First-principles data

With r2SCAN+U, we obtain for alpha-CoV2O6 [C2/m] an average cobalt spin moment with its induced spin polarisation included of 3 μ_B.

With r2SCAN+U, we obtain for Na2TlMnO4 [P2/m] an average manganese spin moment with its induced spin polarisation included of 4 μ_B.

With r2SCAN+U+rVV10, we obtain for RbCu2HfCl8 [P-1] an average copper spin moment with its induced spin polarisation included of 0.50 μ_B.

Calculations on Na2FeReO6 [R-3] with DFT (r2SCAN) yield an average iron spin moment with its induced spin polarisation included of 4.91 μ_B.

With DFT (r2SCAN), we obtain for Ba2CaBiO6 [R-3] an average oxygen spin moment with its induced spin polarisation included of 0.17 μ_B.

Calculations on Na2MnP2O7 [P-1] with r2SCAN+U yield an average manganese spin moment with its induced spin polarisation included of 5 μ_B.

Calculations on FrMnP [P4/nmm] with DFT (r2SCAN) yield an average manganese spin moment with its induced spin polarisation included of 4.52 μ_B.

Calculations on CsMoH2Br8 [P-1] with r2SCAN+U+rVV10 yield an average molybdenum spin moment with its induced spin polarisation included of 1 μ_B.

Calculations on BaNbF6 [P-1] with DFT (r2SCAN) yield an average niobium spin moment with its induced spin polarisation included of 1 μ_B.

Calculations on Pt2GaCrO8 [Cmmm] with DFT (r2SCAN) yield an average chromium spin moment with its induced spin polarisation included of 1.14 μ_B.

Calculations on Cs2EuCl4 [I4/mmm] with r2SCAN+U yield an average europium spin moment with its induced spin polarisation included of 6.96 μ_B.

Calculations on Li2TlMnBr6 [R-3] with r2SCAN+U+rVV10 yield an average manganese spin moment with its induced spin polarisation included of 5 μ_B.

Calculations on PrFe2Si2 [I4/mmm] with DFT (r2SCAN) yield an average iron spin moment with its induced spin polarisation included of 2.55 μ_B.

With r2SCAN+U, we obtain for Cs2Ni3PdF12 [R-3m] an average nickel spin moment with its induced spin polarisation included of 2 μ_B.

Calculations on CdMoSbO6 [P42nm] with r2SCAN+U yield an average molybdenum spin moment with its induced spin polarisation included of 1 μ_B.

With DFT (r2SCAN), we obtain for KCr3Se3 [P63/m] an average chromium spin moment with its induced spin polarisation included of 3.48 μ_B.